According to PBEsol on HSE06 geometries, a F–Y defect pair (F_O–Y_Zr) in monoclinic ZrO₂ (space group P2₁/c) (charge -1, spin 1/2, on the O site with 3 Zr at a mean 2.09 Å, about C1 symmetry, nucleus: Zr with 7 O at 2.06 to 2.25 Å, 3.4 Å from the atom with the most spin) (remark: hardly checked against measurements for such a metal; the orbital term is left out, and may be large; the isotropic part lacks core polarization) has a b(⁹¹Zr) (axial hf coupling, A∥ = a + 2b) of 1.60 MHz.